trigonal Mn2Pt5Co in P3m1, no. 156 by r2SCAN -> electronic DOS in a window of about ±0.2 eV centered on the Fermi energy 0.616 states/eV per atom, spin polarisation of the electronic states near the Fermi level 13.63 %, maximum local spin moment 3.998 μ_B
rhombohedral FeCuSbAsS6 in R3, no. 146 by PBEsol -> heat of formation -0.22 eV atom⁻¹
rhombohedral ordered BiSbSe1.5Te1.5 in R3m, no. 160 by PBEsol -> theoretical band gap 0.17 eV
rhombohedral BiFeO3 in R3c, no. 161 by r2SCAN -> conduction-band effective mass 3.77 m0
tetragonal Cd3S2Se in P-4m2, no. 115 by HSE06 -> theoretical band gap 1.78 eV
tetragonal Mg4Mo2N in I4/mmm, no. 139 by r2SCAN -> density 4.163 g/cc, average nearest-neighbor distance 2.197 Å, cell parameter a 3.761 Å, c lattice constant 17.10 Å, average Mo-site bond length (9 nearest neighbors) 2.947 Å
Ru4Fe2NiAl7 in C2/m by HSE06 (remark: doubtful: it includes the strain energy of another functional's geometry) -> heat of formation -0.67 eV atom⁻¹
rhombohedral Ga2AlB2P5 in R3m, no. 160, in the unit cell of Ga2AlB2As5 by MGGAC -> theoretical band gap 1.35 eV
cubic WS3 in Pm-3m, no. 221 by r2SCAN -> heat of formation -0.03 eV atom⁻¹
CaYPd2As2 in P-3m1 by vdW-DF3-opt2 (remark: doubtful: it includes the strain energy of another functional's geometry) -> heat of formation -1.08 eV atom⁻¹
monoclinic MoIrNi in P21/m, no. 11, (001) biaxial strain, ε = -0.5% by HSEsol -> theoretical band gap 0.00 eV
tetragonal WPd7 in I4/mmm, no. 139 by EAM (force field) -> Hill-averaged shear modulus GH 38.54 GPa, Young's modulus (Voigt–Reuss–Hill average) 107.7 GPa, elastic stiffness constant C11 198.6 GPa, elastic stiffness constant C12 156.0 GPa, elastic stiffness constant C13 164.8 GPa, elastic stiffness constant C33 199.3 GPa
rhombohedral IrPd2AgO6 in R3, no. 146 by r2SCAN -> heat of formation -0.46 eV atom⁻¹
SeS2 in P-3m1 by DD-RSH-CAM -> theoretical band gap 0.89 eV
orthorhombic YGe3 in Cmcm, no. 63 by PBEsol -> Debye temperature derived from elastic moduli 367.9 K
Cr4Mo3 in C2/m, +1.5% biaxial strain in the (001) plane by r2SCAN -> reflectivity R(λ = 589 nm) 64.31 %, RI at 589 nm 4.219, optical constant k at λ = 589 nm 4.478, RI at 193 nm 0.799, optical constant k at λ = 193 nm 2.863
tetragonal ordered Ge0.5Si0.5O2 in P-421m, no. 113, (001) biaxial strain, ε = +0.8% by SCAN -> strain energy 1.302 meV atom⁻¹, mean in-plane stress σ∥ (positive = tensile) 3.643 GPa
Fe4CoBi4 in I4/m by LDA -> electronic DOS in a window of about ±0.2 eV centered on the Fermi energy 0.871 states/eV per atom, spin polarisation of the electronic states near the Fermi level -39.03 %, maximum local spin moment 2.481 μ_B
polar orthorhombic HfO2 in Pca21, no. 29 by PBEsol -> theoretical band gap 4.26 eV; vs measured: HfO2 (monoclinic, P21/c): band gap 5.7 eV
tetragonal Sc4In3N7 in I4/mmm, no. 139, ordered, space group I4/mmm, 19% unlike pairs by vdW-DF-C09 (remark: doubtful: it includes the strain energy of another functional's geometry) -> energy relative to the ordered I4mm structure -18.57 meV atom⁻¹
HfFeGe in P63/mmc by rSCAN -> magnetic moment 0.75 μB per atom
Ag3TeSe4 in Imma by PBEsol -> average volume per atom 21.2 A^3/atom
trigonal HfMoSi3C5 in P3m1, no. 156 by WC (remark: doubtful: it includes the strain energy of another functional's geometry) -> heat of formation 0.01 eV atom⁻¹
cubic KNbO3 in Pm-3m, no. 221, at a pressure of 4 GPa by PBEsol (remark: doubtful) -> hole effective mass (harmonic mean over directions) 1.423 m0